1. HfSn (R-3m), (11-20) surface, 11.2 Å film: PBE electronic DOS in a window of about ±0.2 eV centered on the Fermi energy 0.849 states/eV per atom
2. GeSb2Te4 (R-3m), (10-11) surface, 7.3 Å film: PBE workfunction 4.61 eV
3. kyawthuite (BiSbO4) (C2/c), neutral Sb-on-Bi antisite, 36-atom cell: PBE+D3 calculated largest energy gap near the Fermi level 2.463 eV, calculated ε(lowest unoccupied) − ε(highest occupied) 2.463 eV
4. Mg6ZnS7 (magnesium zinc sulfide) (R-3m), point defect Al_Mg (site 2 of 3), 16.7% Al substitution: PBEsol calculated ε(lowest unoccupied) − ε(highest occupied) 0.000 eV
5. sulvanite copper niobium selenide (P-43m): PBEsol V/N 21.9 A^3/atom
6. ordered Mg0.25Zn0.75O(11-20) (P3m1), slab thickness = 8.1 Å: PET-MAD-S 1.6 (machine-learned potential) surface energy σ 1.26 J/m^2
7. CsRbGeF6 (F-43m): HSE06@PBE calculated VBM–CBM gap 8.25 eV
8. AlIn5As6 (aluminum indium arsenide) (Cm): PET-OMAD-S (machine-learned potential) formation energy from the elements -0.23 eV/atom
9. MoNbCN (P3m1), point defect B_C, site fraction 1/9: PBEsol substitution energy 0.60 eV
10. 3R-indium(II) selenide, point defect Cd_In (site 1 of 2), site fraction 1/14: r²SCAN+D3(BJ) cell length a 4.047 Å, unit-cell parameter c 24.81 Å, average nearest-neighbor distance at the 4-coordinate dopant site 2.683 Å, relative change in volume per atom -0.778 %
11. ordered Si2.5Ge1.5C(100) (I-4m2), slab thickness = 7.1 Å: r2SCAN workfunction 4.66 eV
12. W2As3 (tungsten arsenide) (C2/m), point defect Si_As (site 2 of 3), 16.7% Si substitution: TPSS electronic DOS in a window of about ±0.4 eV centered on the Fermi energy 0.415 states/eV per atom